CaSb2O4 (space group C2/m) by r2SCAN+rVV10 => volume 16.4 Å³/atom
scheelite-type YVO4, neutral missing O atom, under oxygen-rich conditions by r²SCAN => formation energy 4.85 eV
orthorhombic Zr3N4(302) slab by r²SCAN (remark: may be polar) => surface energy 1.86 J/m2
BaSrGaTaO6 (space group F-43m) by r²SCAN => density 7.47 g/cm³, energy above competing phases 8 meV/atom, cohesive energy 6.19 eV/atom
Pt15Sc16RhO56 (space group R-3m) by r²SCAN => density 8.05 g/cm³, energy above competing phases 5 meV/atom, cohesive energy 5.72 eV/atom
NbFeB3 (space group Cmcm), (131) surface by r²SCAN (remark: on (131), O next to Nb, H to B and Nb) => barrier to splitting adsorbed H2O in r2SCAN 0.83 eV, barrier to splitting gaseous H2O in r2SCAN 0.04 eV, transition-state energy for splitting H2O in r2SCAN 0.037 eV
TlUF6(100) slab (space group Fm-3m) by r2SCAN+rVV10 => ionization energy 6.62 eV
Hf4ON (space group P2_1/c) by r²SCAN => elongation of the equilibrium shape 1.07, flatness of the equilibrium shape 1.1, mean surface energy of the equilibrium shape 2.02 J/m², formation energy of a 5 nm particle -1.370 eV per atom, sphericity of the equilibrium shape 0.94